formula & symmetry & theory & result \\
\hline
V3W3Cr2 & Immm & r2SCAN & first-neighbor distance r(W–Cr) 2.57 Å; first-neighbor distance r(V–Cr) 2.59 Å; first-neighbor distance r(V–W) 2.63 Å \\
NaCdZn2F8 & I-4 & r2SCAN & first-neighbor distance r(Zn–F) 1.88 Å; first-neighbor distance r(Cd–F) 2.26 Å; first-neighbor distance r(Na–F) 2.30 Å \\
Y$_{2}$La$_{2}$S$_{3}$ & C2/m & r2SCAN+rVV10 & first-neighbor distance r(Y–S) 2.72 Å; first-neighbor distance r(La–S) 2.89 Å \\
SrRh2P4 & I4/mmm & r2SCAN & minimum P–P interatomic distance 2.22 Å; first-neighbor distance r(Rh–P) 2.30 Å; first-neighbor distance r(Sr–P) 3.20 Å \\
Ta$_{2}$CAs & P6$_{3}$/mmc & r2SCAN & first-neighbor distance r(Ta–C) 2.22 Å; first-neighbor distance r(Ta–As) 2.66 Å \\
NaIrCl4 & C2/m & r2SCAN+rVV10 & first-neighbor distance r(Ir–Cl) 2.36 Å; first-neighbor distance r(Na–Cl) 2.71 Å \\
HfRhIrIn & F-43m & r2SCAN & first-neighbor distance r(Hf–Ir) 2.80 Å; first-neighbor distance r(Hf–Rh) 2.80 Å; first-neighbor distance r(Rh–In) 2.80 Å \\
MgPbK$_{2}$O$_{4}$ & P2/m & r2SCAN & first-neighbor distance r(Pb–O) 2.14 Å; first-neighbor distance r(Mg–O) 2.15 Å; first-neighbor distance r(K–O) 2.68 Å \\
TaRhGaO$_{6}$ & P4$_{2}$nm & r2SCAN & first-neighbor distance r(Ga–O) 1.95 Å; first-neighbor distance r(Ta–O) 1.95 Å; first-neighbor distance r(Rh–O) 1.97 Å \\
RhHg$_{2}$AgF$_{8}$ & P2/m & r2SCAN+rVV10 & first-neighbor distance r(Rh–F) 1.97 Å; first-neighbor distance r(Hg–F) 2.26 Å; first-neighbor distance r(Ag–F) 2.45 Å \\
TmPr$_{2}$Tl$_{3}$Te$_{6}$ & C2/m & r2SCAN+rVV10 & first-neighbor distance r(Tm–Te) 3.06 Å; first-neighbor distance r(Pr–Te) 3.19 Å; first-neighbor distance r(Tl–Te) 3.41 Å \\
Os$_{2}$ZrBa$_{3}$O$_{9}$ & P6$_{3}$/mmc & r2SCAN & first-neighbor distance r(Os–O) 2.00 Å; first-neighbor distance r(Zr–O) 2.09 Å; first-neighbor distance r(Ba–O) 2.82 Å \\
AlCoNbLi & F$\bar{4}$3m & r2SCAN & first-neighbor distance r(Li–Al) 2.56 Å; first-neighbor distance r(Li–Nb) 2.56 Å; first-neighbor distance r(Nb–Co) 2.56 Å \\
PaPdRbTe$_{3}$ & Cmcm & r2SCAN+rVV10 & first-neighbor distance r(Pd–Te) 2.69 Å; first-neighbor distance r(Pa–Te) 2.98 Å; first-neighbor distance r(Rb–Te) 3.61 Å \\
EuPd$_2$As$_2$ & I4/mmm, tetragonal & r2SCAN & minimum As–As interatomic distance 2.49 Å; first-neighbor distance r(Pd–As) 2.54 Å; first-neighbor distance r(Eu–As) 3.30 Å \\
RuV$_{2}$N & P6$_{3}$/mmc & r2SCAN & first-neighbor distance r(V–N) 1.98 Å; first-neighbor distance r(V–Ru) 2.65 Å \\